DFT results

According to MACE-MPA-0 (machine-learned potential), a neutral oxygen-site vacancy (V_O) in Ge1 I1 O6 Rb1 [P312, No. 149] (27-atom cell, from the pure elements) has a formation energy E_f of 1.4 eV.
At the PET-OMAD-S (machine-learned potential) level, a neutral native magnesium interstitial (Mg_i) in Mg1 Sc1 Y2 [P4mm, No. 99] (32-atom cell, from the pure elements) shows a formation energy E_f of 1.8 eV.
According to r2SCAN+SOC, a neutral zirconium-site vacancy (V_Zr) (site 3 of 3) in C5 Hf1 Zr5 [P-1, No. 2] (33-atom cell, from the pure elements) (remark: doubtful: it includes the strain energy of another functional's geometry) has a formation energy E_f of 6.5 eV.
At the r2SCAN+rVV10 level, a neutral nickel-site vacancy (V_Ni) in Ga2 Ni1 Pt1 Sr1 [P4/nmm, No. 129] (30-atom cell, from the pure elements) shows a formation energy E_f of 0.5 eV.